Relaxed structures from a DFT study of CH3CH2CH2C adsorbed on Mo/Si-terminated tetragonal MoSi2(110)

They can include metastable forms and reference structures, such as a clean host or a free molecule. Learned potentials proposed many of the starting structures, and made any amorphous part.

A slab (C4H7Mo28Si56), relaxed in rev-vdW-DF2 with the first 42 atoms held:
95
Lattice="12.0174 0 0 -6.0044 10.4182 0 0 0 25" pbc="T T F"
Si 10.746 0.245 6
Mo 8.155 0.744 6
Si 5.564 1.243 6
Si 3.021 1.733 6
Mo 0.43 2.232 6
Si 9.857 2.732 6
Si 7.314 3.222 6
Mo 4.723 3.721 6
Si 2.132 4.22 6
Si -0.411 4.71 6
Mo -3.002 5.209 6
Si 6.424 5.708 6
Si 3.881 6.198 6
Mo 1.29 6.697 6
Si -1.301 7.197 6
Si -3.844 7.686 6
Mo 5.583 8.186 6
Si 2.992 8.685 6
Si 0.449 9.175 6
Mo -2.142 9.674 6
Si -4.733 10.173 6
Mo 0 0 8.274
Si 9.426 0.499 8.274
Si 6.884 0.989 8.274
Mo 4.293 1.488 8.274
Si 1.702 1.988 8.274
Si -0.841 2.477 8.274
Mo 8.585 2.977 8.274
Si 5.994 3.476 8.274
Si 3.451 3.966 8.274
Mo 0.86 4.465 8.274
Si -1.731 4.964 8.274
Si 7.744 5.454 8.274
Mo 5.153 5.953 8.274
Si 2.562 6.452 8.274
Si 0.019 6.942 8.274
Mo -2.572 7.441 8.274
Si 6.854 7.941 8.274
Si 4.312 8.431 8.274
Mo 1.721 8.93 8.274
Si -0.871 9.429 8.274
Si -3.413 9.919 8.274
Mo 8.15 0.751 10.544
Mo 0.436 2.229 10.513
Mo 4.723 3.717 10.526
Mo -3.002 5.21 10.504
Mo 1.289 6.695 10.517
Mo 5.578 8.19 10.509
Mo -2.135 9.678 10.548
Si 10.74 0.249 10.576
Si 5.575 1.247 10.589
Si 3.027 1.73 10.578
Si 9.868 2.738 10.556
Si 7.317 3.243 10.559
Si 2.134 4.22 10.558
Si -0.408 4.702 10.566
Si 6.421 5.719 10.565
Si 3.877 6.2 10.56
Si -1.302 7.177 10.558
Si -3.854 7.681 10.555
Si 2.986 8.689 10.571
Si 0.444 9.173 10.579
Si -4.729 10.168 10.573
Mo 8.625 3.022 12.701
Mo 0.882 4.455 12.715
Mo 5.132 5.963 12.714
Mo -2.609 7.403 12.699
Mo 1.682 8.927 12.738
Mo 6.012 10.413 12.711
Si 7.008 1.201 12.83
Mo 4.326 1.489 12.776
Si 1.695 1.992 12.801
Si -0.814 2.463 12.821
Si 5.988 3.538 12.838
Si 3.457 3.946 12.792
Si -1.726 4.991 12.811
Si 7.743 5.432 12.816
Si 2.552 6.495 12.808
Si 0.035 6.893 12.845
Si 6.825 7.952 12.816
Si 4.302 8.426 12.797
Si -0.984 9.22 12.808
Si 9.437 0.534 12.886
Si -3.428 9.874 12.877
C 0.026 10.4 13.802
H 4.143 2.069 14.794
C 0.086 10.286 15.332
H 1.116 10.019 15.633
H -0.559 9.451 15.661
C 4.248 1.567 15.799
H 6.374 1.961 15.834
H 3.535 0.733 15.859
C 5.68 1.139 16.082
H 3.912 2.369 16.476
H 5.79 0.952 17.164

A slab (C4H7Mo28Si56), relaxed in rev-vdW-DF2 with the first 42 atoms held:
95
Lattice="12.0174 0 0 -6.0044 10.4182 0 0 0 25" pbc="T T F"
Si 10.746 0.245 6
Mo 8.155 0.744 6
Si 5.564 1.243 6
Si 3.021 1.733 6
Mo 0.43 2.232 6
Si 9.857 2.732 6
Si 7.314 3.222 6
Mo 4.723 3.721 6
Si 2.132 4.22 6
Si -0.411 4.71 6
Mo -3.002 5.209 6
Si 6.424 5.708 6
Si 3.881 6.198 6
Mo 1.29 6.697 6
Si -1.301 7.197 6
Si -3.844 7.686 6
Mo 5.583 8.186 6
Si 2.992 8.685 6
Si 0.449 9.175 6
Mo -2.142 9.674 6
Si -4.733 10.173 6
Mo 0 0 8.274
Si 9.426 0.499 8.274
Si 6.884 0.989 8.274
Mo 4.293 1.488 8.274
Si 1.702 1.988 8.274
Si -0.841 2.477 8.274
Mo 8.585 2.977 8.274
Si 5.994 3.476 8.274
Si 3.451 3.966 8.274
Mo 0.86 4.465 8.274
Si -1.731 4.964 8.274
Si 7.744 5.454 8.274
Mo 5.153 5.953 8.274
Si 2.562 6.452 8.274
Si 0.019 6.942 8.274
Mo -2.572 7.441 8.274
Si 6.854 7.941 8.274
Si 4.312 8.431 8.274
Mo 1.721 8.93 8.274
Si -0.871 9.429 8.274
Si -3.413 9.919 8.274
Mo 8.155 0.747 10.517
Mo 0.431 2.241 10.499
Mo 4.723 3.721 10.506
Mo 9.015 5.206 10.519
Mo 1.291 6.691 10.525
Si -3.83 7.684 10.54
Si 2.978 8.688 10.536
Mo -2.144 9.678 10.521
Si 10.747 0.251 10.583
Si 5.565 1.245 10.57
Si 3.017 1.735 10.562
Si 9.86 2.729 10.565
Si 7.312 3.223 10.56
Si 2.133 4.217 10.563
Si -0.414 4.707 10.572
Si 6.424 5.703 10.589
Si 3.877 6.194 10.587
Si -1.292 7.195 10.569
Mo 5.582 8.175 10.561
Si 0.442 9.176 10.568
Si -4.733 10.178 10.583
Mo 4.291 1.523 12.714
Mo 8.582 2.977 12.71
Mo 0.861 4.432 12.715
Mo -2.555 7.441 12.712
Mo 1.707 8.934 12.71
Mo 6.007 10.396 12.744
Si 6.91 0.984 12.828
Si 1.663 1.962 12.797
Si -0.814 2.442 12.795
Si 5.973 3.488 12.777
Si 3.473 3.973 12.785
Si -1.757 4.968 12.831
Mo 5.155 5.979 12.78
Si 0.061 6.926 12.849
Si 6.981 7.926 12.819
Si 4.195 8.466 12.8
Si -0.91 9.446 12.841
Si 9.379 0.511 12.856
Si 7.798 5.448 12.851
Si 2.511 6.453 12.867
Si -3.367 9.924 12.864
C 5.587 8.222 14.011
H 5.337 5.418 14.871
C 5.56 8.28 15.526
C 5.191 5.786 15.922
H 7.097 6.803 15.928
H 4.53 8.502 15.868
H 6.183 9.127 15.867
H 4.117 5.982 16.062
C 6.052 7.004 16.221
H 5.475 4.911 16.527
H 6.059 7.177 17.311

A slab (C4H7Mo28Si56), relaxed in rev-vdW-DF2 with the first 42 atoms held:
95
Lattice="12.0174 0 0 -6.0044 10.4182 0 0 0 25" pbc="T T F"
Si 10.746 0.245 6
Mo 8.155 0.744 6
Si 5.564 1.243 6
Si 3.021 1.733 6
Mo 0.43 2.232 6
Si 9.857 2.732 6
Si 7.314 3.222 6
Mo 4.723 3.721 6
Si 2.132 4.22 6
Si -0.411 4.71 6
Mo -3.002 5.209 6
Si 6.424 5.708 6
Si 3.881 6.198 6
Mo 1.29 6.697 6
Si -1.301 7.197 6
Si -3.844 7.686 6
Mo 5.583 8.186 6
Si 2.992 8.685 6
Si 0.449 9.175 6
Mo -2.142 9.674 6
Si -4.733 10.173 6
Mo 0 0 8.274
Si 9.426 0.499 8.274
Si 6.884 0.989 8.274
Mo 4.293 1.488 8.274
Si 1.702 1.988 8.274
Si -0.841 2.477 8.274
Mo 8.585 2.977 8.274
Si 5.994 3.476 8.274
Si 3.451 3.966 8.274
Mo 0.86 4.465 8.274
Si -1.731 4.964 8.274
Si 7.744 5.454 8.274
Mo 5.153 5.953 8.274
Si 2.562 6.452 8.274
Si 0.019 6.942 8.274
Mo -2.572 7.441 8.274
Si 6.854 7.941 8.274
Si 4.312 8.431 8.274
Mo 1.721 8.93 8.274
Si -0.871 9.429 8.274
Si -3.413 9.919 8.274
Mo 8.159 0.761 10.507
Mo 0.433 2.231 10.521
Mo 4.719 3.724 10.542
Mo -3.003 5.209 10.509
Mo 1.298 6.698 10.548
Mo 5.58 8.184 10.523
Mo -2.146 9.657 10.508
Si 10.748 0.254 10.563
Si 5.569 1.233 10.556
Si 3.019 1.708 10.559
Si 9.861 2.736 10.561
Si 7.309 3.229 10.576
Si 2.137 4.214 10.581
Si -0.405 4.709 10.573
Si 6.418 5.709 10.573
Si 3.873 6.205 10.582
Si -1.295 7.189 10.579
Si -3.848 7.682 10.56
Si 2.992 8.71 10.559
Si 0.443 9.186 10.559
Si -4.736 10.164 10.564
Mo 4.316 1.431 12.705
Mo 8.602 3.005 12.714
Mo 0.9 4.441 12.744
Mo 5.114 5.967 12.75
Mo -2.592 7.413 12.714
Mo 1.696 8.993 12.708
Mo 6.011 10.414 12.715
Si 9.403 0.515 12.814
Si 6.912 1.045 12.819
Si 1.678 1.939 12.846
Si -0.809 2.504 12.817
Si 3.472 3.726 12.796
Si -1.719 4.952 12.793
Si 7.734 5.465 12.794
Si 2.518 6.696 12.835
Si 6.823 7.917 12.815
Si 4.327 8.482 12.825
Si -0.904 9.374 12.823
Si -3.388 9.904 12.815
Si 5.987 3.446 12.877
Si 0.019 6.964 12.891
C 2.977 5.195 13.796
H 5.188 5.814 15.125
C 3.123 5.169 15.32
H 3.28 4.127 15.655
H 4.067 7.096 15.651
H 2.197 5.519 15.811
C 4.304 6.029 15.789
C 4.727 5.757 17.228
H 5.035 4.708 17.357
H 5.565 6.4 17.53
H 3.889 5.949 17.917

A slab (C4H7Mo28Si56), relaxed in rev-vdW-DF2 with the first 42 atoms held:
95
Lattice="12.0174 0 0 -6.0044 10.4182 0 0 0 25" pbc="T T F"
Si 10.746 0.245 6
Mo 8.155 0.744 6
Si 5.564 1.243 6
Si 3.021 1.733 6
Mo 0.43 2.232 6
Si 9.857 2.732 6
Si 7.314 3.222 6
Mo 4.723 3.721 6
Si 2.132 4.22 6
Si -0.411 4.71 6
Mo -3.002 5.209 6
Si 6.424 5.708 6
Si 3.881 6.198 6
Mo 1.29 6.697 6
Si -1.301 7.197 6
Si -3.844 7.686 6
Mo 5.583 8.186 6
Si 2.992 8.685 6
Si 0.449 9.175 6
Mo -2.142 9.674 6
Si -4.733 10.173 6
Mo 0 0 8.274
Si 9.426 0.499 8.274
Si 6.884 0.989 8.274
Mo 4.293 1.488 8.274
Si 1.702 1.988 8.274
Si -0.841 2.477 8.274
Mo 8.585 2.977 8.274
Si 5.994 3.476 8.274
Si 3.451 3.966 8.274
Mo 0.86 4.465 8.274
Si -1.731 4.964 8.274
Si 7.744 5.454 8.274
Mo 5.153 5.953 8.274
Si 2.562 6.452 8.274
Si 0.019 6.942 8.274
Mo -2.572 7.441 8.274
Si 6.854 7.941 8.274
Si 4.312 8.431 8.274
Mo 1.721 8.93 8.274
Si -0.871 9.429 8.274
Si -3.413 9.919 8.274
Mo 8.162 0.745 10.54
Mo 0.427 2.231 10.525
Mo 4.719 3.704 10.507
Mo -2.998 5.225 10.507
Mo 1.294 6.696 10.521
Mo 5.576 8.188 10.544
Mo -2.142 9.674 10.51
Si 10.739 0.25 10.577
Si 5.57 1.236 10.578
Si 3.018 1.729 10.561
Si 9.859 2.757 10.559
Si 7.308 3.232 10.558
Si 2.13 4.212 10.565
Si -0.408 4.719 10.564
Si 6.43 5.697 10.556
Si 3.88 6.174 10.561
Si -1.295 7.201 10.562
Si -3.847 7.693 10.572
Si 3.001 8.677 10.587
Si 0.457 9.174 10.572
Si -4.739 10.175 10.574
Mo 4.275 1.46 12.715
Mo 8.562 3.033 12.706
Mo 0.86 4.466 12.716
Mo 5.18 5.893 12.705
Mo -2.555 7.47 12.714
Mo 1.761 8.913 12.744
Mo 11.978 0.021 12.751
Si 9.397 0.733 12.796
Si 1.672 1.967 12.817
Si -0.822 2.529 12.843
Si 5.965 3.419 12.821
Si 3.477 3.952 12.814
Si -1.754 4.98 12.815
Si 7.776 5.506 12.822
Si 2.541 6.409 12.847
Si 0.054 6.972 12.819
Si 4.345 8.188 12.838
Si -0.855 9.418 12.793
Si -3.42 9.933 12.795
Si 6.89 1.012 12.888
Si 6.855 7.914 12.853
C 3.844 9.673 13.808
H 5.992 10.402 15.087
C 3.897 9.803 15.334
H 9.287 0.253 15.632
H 5.933 7.888 15.649
H 3.428 8.923 15.811
C 5.331 9.97 15.887
C 5.952 8.681 16.412
H 11.348 0.323 16.675
H -5.019 8.832 16.718
H 5.389 8.317 17.285
